Task: estimate the optB88-vdW result for tetragonal LaMg₅Y₄ (P4/mmm).
Answer: cell volume per atom 27.6 Å³ per atom

Task: estimate the LDA result for tetragonal O₂SnZn (P4mm).
Answer: cell volume per atom 16.0 Å³ per atom

Q: What does PET-OMAD-S (machine-learned potential) give for tetragonal HfO₇Sr₃Ti (I4mm) (-2.4% uniaxial deformation along [100])?
A: The cell volume per atom is 13.4 Å³ per atom.

Task: estimate the GGA-PBEsol result for GeHf2O6 (C222) (+1% biaxial strain in the (100) plane).
Answer: cell volume per atom 21.9 Å³ per atom